Calculated properties

When O₂ on EtCp-precovered Ru(0001) (1.9 EtCp/nm²) (A = 1.59 nm²) is calculated with rev-vdW-DF2 (remark: an adsorbed state may be short-lived), the Bader net charge Q_ads is -1.00 e, the Δφ on adsorption is 0.05 eV and the upper end of the adsorbate's harmonic vibrational spectrum is 559 cm^-1.